Computed values

cubic C in Fd-3m, pair made of a substitutional Sn atom and a substitutional B atom, charge 0, spin 1/2, about C3v symmetry, nucleus: C with 4 C at 1.51 to 1.56 Å, 4.37 Å from the atom with the most spin, mean of 3 alike by r²SCAN on HSE06 geometries (remark: in a test radical the isotropic part was over 25% off the all-electron value) → ¹³C isotropic hyperfine parameter a_iso 4.41 MHz, ¹³C anisotropic hyperfine parameter b (A∥ = a + 2b) 1.71 MHz
4H-SiC, pair made of Cl incorporated on the C sublattice and C on the Si site, 4H polytype, charge +2, spin 1/2, on the hexagonal site of Si and the quasi-cubic site of C, about Cs symmetry, nucleus: C with 1 C at 1.57 Å and 3 Si at 1.91 to 1.95 Å, 1.57 Å from the atom with the most spin, mean of 2 alike by HSE06 → ¹³C isotropic hyperfine parameter a_iso -17.2 MHz, ¹³C anisotropic hyperfine parameter b (A∥ = a + 2b) 1.71 MHz, net spin within the atom's Voronoi cell 0.015 electrons, PAW-sphere s spin population of the atom -0.003 electrons, p contribution to the site's PAW-sphere spin magnetisation -0.008 electrons